r²SCAN run on amorphous form of InGaZnO4, Ga atom (bonded to 4 O; 3.40 Å from the defect) at an O vacancy (charge +2; the missing O was bonded to 1 In, 1 Ga and 1 Zn; nearest metals In at 1.7 Å, Zn at 2.1 Å, Zn at 3.0 Å, Ga at 3.1 Å and Ga at 3.4 Å) (remark: not checked against measurements; a learned potential made the glass; includes a lasting rearrangement of the glass; without the cell's charged background, about 0.2 eV higher per unit of positive charge; with the core hole its sign may differ) finished: Ga 1s binding energy shift in the initial-state approximation, relative to the Ga mean in the pristine film = -0.40 eV, initial-state ΔBE(Ga 1s) vs. the same atom without the defect = 0.07 eV